{"formula": "an O vacancy near the interface of monoclinic HfO2(001) on amorphous SiO2", "case": "2.0 Å into the amorphous SiO2 from interface 1", "xc": "TASK", "remark": "one site in one model; a metastable level in HSE06; a nearby site is lower; a lower state of another sort isn't counted; the same calculation in HSE06 missed its lab check", "(+1/0) charge transition level above the VBM of monoclinic HfO2 [eV]": 3.19}